Simulation summary

[MACE-MPA-0 (machine-learned potential)] tetragonal LuAuAg (I4mm): elastic stiffness constant C44 = 41.65 GPa, Voigt-Reuss-Hill Poisson ratio ν_VRH = 0.308, polycrystalline longitudinal sound velocity = 3.444 km/s, transverse sound velocity v_t of the polycrystalline aggregate = 1.815 km/s, Debye temperature from elastic constants = 221.8 K
[DFT (LDA)] monoclinic C18H10Br2N2 (P21/c) (remark: doubtful: it includes the strain energy of another functional's geometry): formation energy from the elements = -0.05 eV atom⁻¹